Calculations on WNbSi4 (C2/m, no. 12) with rev-vdW-DF2 (remark: doubtful: it includes the strain energy of another functional's geometry) yield a formation energy from the elements of -0.35 eV/atom.
With DFT-PBEsol, we obtain for a (110)-oriented surface of chalcopyrite magnesium silicon arsenide (12.6 Å thin film) an ionisation energy of 5.27 eV.
With DFT-PBE, we obtain for cadmium at a substitutional site in fcc silver (site fraction 1/27) (remark: doubtful) an electronic density of states near the Fermi level (within about 0.4 eV) of 0.260 states/eV per atom.
Calculations on a (11-20)-oriented surface of magnesium silicon nitride (R3m, no. 160) (6.2 Å thin film) with DFT-PBE yield a conduction band minimum below the vacuum level of 3.29 eV.
With rev-vdW-DF2, we obtain for the (001) surface of rock-salt HfC (Fm-3m) (11.5 Å film) an electron work function of 4.44 eV. When HfC (Fm-3m) is measured, the work function is 3.4 eV.
Calculations on a phosphorus-on-sulfur substitution in SnGe2SSe2 (P3m1, no. 156) (site fraction 1/4) with DFT-PBEsol yield an a-axis lattice constant of 3.890 angstrom, a c lattice constant of 10.13 angstrom, a ⟨dNN⟩ (dopant site, 6-fold coordination) of 2.721 angstrom and a volume change per atom of -1.471 %.
Calculations on the (001) surface of YSc4N5 (I4/m) (9.2 Å film) with DFT-PBE yield a conduction band minimum below the vacuum level of 3.22 eV.
With MACE-MPA-0 (machine-learned potential), we obtain for ZnCoRuGe (F-43m, no. 216) an isotropic aggregate VP of 5.402 km s⁻¹, an aggregate shear-wave velocity VS of 2.632 km s⁻¹ and an elastic-constant Debye temperature TD of 374.7 K.